Computed values

orthorhombic IrGa3 [Cmcm] by DFT-r2SCAN → atomic volume 16.1 Å³/atom
NdThP3Se [P21/m] by DFT-PBEsol → PBEsol bandgap without the f bands for the valence state in the Hubbard-I approximation 0.0 eV
trigonal ThCu2Sb2 [P-3m1] by r2SCAN+rVV10 → net spin moment 0.00 μB per atom
Mg2RhPd [Pmma], (001) surface by RPBE → adsorption energy of atomic hydrogen at the GGA-RPBE level -0.14 eV, E_ads of CO (RPBE) -1.05 eV, E_ads(H) − E_ads(CO) (RPBE) 0.91 eV
cubic Si(SeO3)2 [Pa-3] by DFT-r2SCAN → ΔH_f -1.46 eV/atom
tetragonal TiCoGa5 [P4/nmm] by DFT-r2SCAN → crystallographic density D_x 7.15 g cm⁻³, ΔE vs. competing phases 39 meV per atom, cohesion energy 3.65 eV/atom, DOS at the Fermi level 0.49 per eV per atom
(1 0 1) tetragonal LaB2C2 surface [P4/mbm] by r2SCAN+rVV10 → surface formation energy 1.94 J/m2
CsBePSe4 [I-4] by r2SCAN+rVV10 → crystallographic density D_x 4.07 g cm⁻³, ΔE vs. competing phases 2 meV per atom, cohesion energy 3.46 eV/atom
gallium-doped GeO2 with a dopant concentration of 10^19.3 cm⁻³, annealed at 375 °C after growth at 700 °C, an anion share of 0.9 and a hydrogen partial pressure of 10^−0.5 bar by our DFT code (r2SCAN) (remark: hydrogen from H2 or its compound with the anion, whichever gives it the lower chemical potential) → E_F at 300 K 0.0544 eV, acceptor ionisation energy 0.112 eV, log10 of the compensating charge concentration in cm⁻³ 13.31, log10 concentration at the solubility limit (at./cm³) 19.55, μ − μ_sat -0.0882 eV
(1 0 0) monoclinic AuOF surface [C2/c] by band alignment in G0W0 (on r2SCAN's bands) → E_vac − E_VBM at the G0W0 level 9.60 eV, EA (G0W0) 6.84 eV
orthorhombic BaCu2S2 [Pnma] by DFT-HSE06 → calculated minimum vertical gap between the valence and conduction bands 2.03 eV [measured: band gap = 2.3 eV (α)]
F–Si–Si(O)–H surface dimer (ε = −0.5%) by DFT-PBE → combined strain and steric hindrance energy 1.26 eV per dimer, IE 5.61 eV
SrSiP2 [I-42d] by DFT-r2SCAN → ΔH_f -0.83 eV/atom
CH3|Si4|CH3 with 5.5×10¹² electrons per cm² by DFT-r2SCAN → Stark shift ΔE_g -41 meV, V_gate 2.18 V, capacitance-equivalent oxide thickness 1.80 nm
(10-11) hexagonal YSi2 surface [P6/mmm] by DFT-PBE → surface formation energy 0.58 J/m2
rhombohedral NaYSe2 [R-3m] by r2SCAN+rVV10 → ΔH_f -2.00 eV/atom
NV⁻ in 3C-SiC with side C at (+1, +2, −1)% strain by PBE spin-spin tensor → fine-structure parameter D 1375 MHz, rhombic ZFS parameter 600 MHz
(10-10) hexagonal Ti2CuN surface [P63/mmc] by DFT-r2SCAN → work function Φ 3.88 eV
1.15 µm AlGaAs2 film with a doping density of 1 × 10^15 cm^-3 by PBE bands matched to HSE06, with golden-rule ionisation and PBE phonon scattering in an energy-diffusion equation → field at which the hole impact ionization coefficient reaches 10⁴ cm⁻¹ 0.412 MV/cm
rhombohedral HfBrCl [R-3m] by HSE06+D3 → net spin moment 0.00 μB per atom
tetragonal NbPt5Si [P4/mmm] by DFT-PBEsol → calculated energy band gap 0.00 eV
orthorhombic NdTe2Se [Cmcm] by optB86b-vdW → ΔH_f -1.18 eV/atom
orthorhombic BaLa4Pt4Au [Cmcm] by r2SCAN+rVV10 → atomic volume 26.3 Å³/atom
monoclinic Ba2Bi2O5 [P21/c] by an optimally tuned hybrid with spin-orbit coupling → calculated energy band gap 3.06 eV
orthorhombic TbNiCd [Cmcm] by DFT-r2SCAN → atomic volume 20.1 Å³/atom
tetragonal BiOBr by DFT-HSE06 → calculated energy band gap 3.04 eV [measured: band gap = 2.8 eV]
Rb5TeCl3 [Cmcm] by r2SCAN+rVV10 → ΔE vs. competing phases 41 meV per atom
orthorhombic Ba2BiScO5 [Ima2] by DFT-r2SCAN → ΔH_f -2.76 eV/atom
Nb Σ5(310) with two B by VASP (PBEsol) → interfacial energy of the grain boundary -1.08 J/m2, solute segregation energy -2.54 eV per solute, grain-boundary embrittlement energy E_emb -1.73 eV per solute
(1 0 0) monoclinic CsPdTe surface [P21/c] by RPBE → adsorption energy of atomic oxygen at the GGA-RPBE level 1.52 eV
GeSi grown at 900 °C with 40% Si and Ga doping of 10^18.6 cm⁻³ by VASP (PBEsol with hybrid band edges) → log10 of the free hole concentration p in cm⁻³ 18.60, μ − μ_sat -0.761 eV
Cs3As2Cl9 [R3m] by DFT-r2SCAN → r2SCAN-calculated ε_inf 3.38